First-principles data

crystal & space group & system & functional & average volume per atom [Å³ per atom] \\
\hline
OsNiCo18Y4 & Imm2 & - & DFT (r2SCAN) & 14.0 \\
IrHfBa2O6 & P6_3/mmc & - & DFT (r2SCAN) & 14.1 \\
Ga2ScN3 & C2/m & non-spin-polarized & DFT (r2SCAN) & 10.1 \\
GaNiS2 & I2_12_12_1 & - & r²SCAN+rVV10 & 17.8 \\
Cd3Cu2O5 & P2_1/c & - & r²SCAN+U & 11.9 \\
AlIrMn2 & P4/mmm & - & DFT (r2SCAN) & 13.8 \\
CuSrC & P2_1/c & - & DFT (r2SCAN) & 20.0 \\
CuZnNiO3 & Cm & - & r²SCAN+U & 9.6 \\